First-principles data

r²SCAN run on YZrIr in P-62m finished: formation energy = -0.8 eV per atom
r²SCAN run on Ra2BiO4 in I4/mmm, no. 139 finished: formation energy = -2.1 eV per atom